Simulation summary

crystal	theory	remark	result
interface of CdSSe (Se fraction 0.1875) with Cd0.5Mg0.5S0.9375Te0.0625, (001) orientation, at the in-plane lattice constant of CdS	HSE06 + SOC	-	electron barrier from the first layer into the second 0.613 eV; hole barrier from the first layer into the second 0.105 eV; calculated first layer's gap 1.898 eV; calculated second layer's gap 2.616 eV
interface of Ba0.5Pb0.5Sn0.25Ti0.75O3 with Ba0.5Pb0.5SnO3, (001) orientation, at the in-plane lattice constant of NdScO3	a dielectric-dependent hybrid + SOC	this method failed a lab check: barrier for electrons	electron barrier from the first layer into the second -0.093 eV
interface of AlGaN (Al fraction 0.5) with AlGaN (Al fraction 0.1875), (0001) orientation, at the in-plane lattice constant of AlN	HSE06 + SOC	-	electron barrier from the first layer into the second -0.383 eV; calculated first layer's gap 4.367 eV; calculated second layer's gap 3.693 eV
interface of CdSSe (Se fraction 0.125) with ZnMgSe (Zn fraction 0.125), (001) orientation, at the in-plane lattice constant of InP	HSE06 + SOC	-	electron barrier from the first layer into the second 1.099 eV; hole barrier from the first layer into the second 0.228 eV; calculated first layer's gap 1.969 eV; calculated second layer's gap 3.296 eV
GaAs0.9375Sb0.0625/AlAs0.9375Sb0.0625 on GaAs(110)	HSE06 + SOC	-	electron barrier from the first layer into the second 0.096 eV; hole barrier from the first layer into the second 0.523 eV; calculated first layer's gap 1.146 eV; calculated second layer's gap 1.765 eV
interface of MgS0.875Se0.0625Te0.0625 with ZnMgSe (Zn fraction 0.9375), (001) orientation, at the in-plane lattice constant of GaAs	HSE06 + SOC	-	electron barrier from the first layer into the second -0.465 eV; hole barrier from the first layer into the second -0.737 eV; calculated first layer's gap 3.572 eV; calculated second layer's gap 2.371 eV
interface of In0.9375Al0.0625As0.5625P0.4375 with InAsP (P fraction 0.5625), (001) orientation, at the in-plane lattice constant of InAs0.4375P0.5625	HSE06 + SOC	-	electron barrier from the first layer into the second -0.030 eV; hole barrier from the first layer into the second 0.032 eV; calculated first layer's gap 0.873 eV; calculated second layer's gap 0.876 eV
interface of AlGaAs (Al fraction 0.625) with AlGaAs (Al fraction 0.9375), (001) orientation, at the in-plane lattice constant of GaAs	HSE06 + SOC	-	electron barrier from the first layer into the second -0.172 eV; hole barrier from the first layer into the second 0.185 eV; calculated first layer's gap 1.955 eV; calculated second layer's gap 1.968 eV